Cr5O12 (Pbcn): calculated and measured properties

Formation energy. In the lab it is -2888.9 kJ/mol, or -1.7613 eV/atom (formation enthalpy, 298 K) and -2935.1 kJ/mol, or -1.7894 eV/atom (formation enthalpy, 298 K). Calculations give -1.631 eV/atom with HSE06 and -1.825 eV/atom with r²SCAN+U.